| crystal | symmetry | system | functional | remark | result |
|---|---|---|---|---|---|
| Na2Li2SnO4 | C2/m | - | HSE06 | - | theoretical lowest direct bandgap 3.854 eV |
| lead dibromide (PbBr2) | P3m1 | - | r²SCAN+rVV10 | doubtful | lattice constant c 18.77 Å |
| TiTaNbIr | F-43m | - | r²SCAN+SOC | - | average volume per atom 16 Å3/atom |
| pyrite-type GeN2 | - | at a pressure of 10 GPa | r²SCAN | - | average volume per atom 8 Å3/atom |